Relaxed structures from a DFT study of HfCp2Cl2 adsorbed on amorphous SiO2 with 2.1 OSiMe3 and 2.1 OH per nm²

They can include metastable forms and reference structures, such as a clean host or a free molecule. Learned potentials proposed many of the starting structures, and made any amorphous part.

A slab (C19Cl2H46HfO60Si32), relaxed in r2SCAN+rVV10 with the first 34 atoms held:
160
Lattice="12.0481 0 0 -0.1842 12.0409 0 0 0 35" pbc="T T F"
H 6.495 8.504 5
H 1.397 2.37 5.221
H 5.891 4.253 5.189
H 11.44 11.547 5.236
O 0.269 11.591 5.618
O 0.771 2.226 5.933
O 8.161 3.645 6.092
H 10.633 4.226 6.212
Si 6.606 3.958 6.436
Si 6.571 8.685 6.449
Si 0.771 0.764 6.654
O 7.192 10.182 6.744
H 2.94 4.14 6.884
Si 9.444 3.98 7.027
O 5.941 2.668 7.147
O 7.549 7.546 7.092
O 5.076 8.57 7.086
O 2.237 0.405 7.21
O 6.488 5.182 7.481
O 9.145 0.083 7.704
O 11.695 0.874 7.784
O 9.067 5.368 7.81
O 3.884 10.753 7.875
O 9.703 2.679 7.951
Si 7.654 6.183 7.968
Si 7.948 10.878 8
Si 3.326 0.06 8.346
Si 10.2 1.178 8.301
Si 4.285 9.267 8.312
O 8.806 9.659 8.647
O 2.967 8.441 8.835
O 6.863 11.426 9.101
O 5.329 9.28 9.562
O 2.308 11.819 9.685
Si 3.012 4.297 8.331
O 3 5.893 8.458
O 4.47 1.165 8.66
Si 5.363 2.517 8.667
O 4.385 3.751 8.986
O 1.808 3.595 9.162
O 7.327 6.428 9.534
Si 2.844 7.019 9.574
O 6.527 2.616 9.809
O 10.332 1.091 9.906
Si 9.209 9.474 10.21
O 1.403 6.789 10.286
O 11.733 3.259 10.548
O 10.689 10.017 10.482
O 4.139 7.017 10.567
Si 1.3 3.317 10.678
O 9.009 7.966 10.722
Si 7.101 11.476 10.699
O 9.036 3.167 10.779
Si 10.452 2.357 10.926
Si 4.962 8.391 10.903
Si 7.601 2.434 11.013
Si 7.666 7.081 10.969
Si 2.017 0.293 11.142
O 7.922 0.852 11.09
O 8.191 10.364 11.099
O 1.975 1.928 11.223
O 0.33 11.826 11.375
O 6.409 7.992 11.492
O 1.681 4.582 11.652
O 5.846 11.24 11.687
Si 1.154 6.129 11.757
O 3.948 9.236 11.833
Si 11.41 10.619 11.799
O 7.955 6.033 12.154
O 2.774 11.624 12.267
O 10.719 1.844 12.423
O 11.692 6.16 12.353
O 0.23 9.375 12.354
O 7.117 2.784 12.524
O 1.94 7.194 12.72
O 10.315 11.266 12.833
Si 3.367 10.263 12.939
H 8.011 10.294 13.296
Si 5.97 11.198 13.333
Si 1.145 8.482 13.357
Si 10.305 0.724 13.506
Si 8.251 6.372 13.735
O 6.239 0.668 13.845
Si 7.343 1.835 13.847
O 9.707 7.097 13.819
O 7.183 10.214 13.789
O 8.769 1.067 13.908
Si 11.228 6.572 13.886
O 2.278 9.508 13.879
O 4.591 10.621 13.923
H 7.08 8.291 14.087
H 4.633 4.41 14.283
O 7.125 7.36 14.355
O 0.108 7.83 14.407
O 8.378 5.052 14.624
H 7.761 4.309 14.694
O 11.236 0.817 14.802
O 11.457 5.335 14.862
H 4.001 1.603 15.14
O 7.06 2.758 15.134
H 10.717 9.771 15.101
H 5.624 5.501 15.247
C 4.951 4.643 15.305
H 1.46 11.172 15.625
H 4.851 7.849 15.668
H 0.596 2.754 15.79
H 1.901 3.932 15.906
H 4.059 4.958 15.853
H 9.283 10.495 15.858
C 10.361 10.334 15.964
C 4.478 1.754 16.11
Si 5.718 3.134 16.086
Si 11.236 11.956 16.197
H 3.931 10.289 16.291
H 4.927 0.81 16.425
C 0.98 3.587 16.383
Si 11.78 4.965 16.449
H 8.435 8.478 16.424
C 1.009 11.715 16.459
H 1.716 0.626 16.564
C 4.43 8.149 16.618
H 9.703 3.645 16.717
H 3.695 2.015 16.829
H 1.36 6.811 16.844
H 10.514 9.703 16.843
H 6.883 6.383 16.88
C 3.932 9.435 16.946
Cl 6.676 10.976 17.093
C 10.186 4.46 17.259
H 9.494 5.306 17.268
C 0.436 6.461 17.309
H 11.773 7.292 17.298
H 9.576 1.025 17.406
H 1.235 3.213 17.378
C 8.139 8.124 17.398
H 1.19 11.127 17.362
C 10.635 0.839 17.605
C 7.303 7.02 17.642
H 11.121 1.797 17.791
C 6.398 3.431 17.787
H 7.225 4.143 17.781
H 4.54 6.28 17.831
C 4.268 7.322 17.76
H 6.77 2.491 18.204
H 10.343 4.142 18.293
Hf 5.999 9.018 18.335
C 3.51 9.414 18.287
H 0.655 6.228 18.355
H 10.696 0.25 18.525
H 5.624 3.804 18.463
C 8.477 8.705 18.648
C 3.722 8.106 18.797
H 9.063 9.599 18.794
H 3.139 10.255 18.851
C 7.111 6.916 19.047
H 6.524 6.167 19.557
C 7.86 7.945 19.661
H 3.515 7.779 19.804
Cl 5.738 10.079 20.471
H 7.897 8.152 20.718
